We ran r²SCAN on Mn2CoB2 (space group P4/mbm) and found that its bulk modulus is 222 GPa.

We ran HSE06 on the thallium zinc gallium oxide TlZnGaO₄ (space group R3m, #160) and found that its lattice thermal conductivity in its best direction at 300 K by the Boltzmann equation in HSE06 is 15.31 W/(m K).

We ran r²SCAN on the Sr-Al compound SrAl₄ (space group I4/mmm, #139) and found that its bulk modulus is 57 GPa.

We ran r²SCAN on Zr₅Si₃B (213̄0) (space group P6₃/mcm, #193) and found that its work function is 4.26 eV.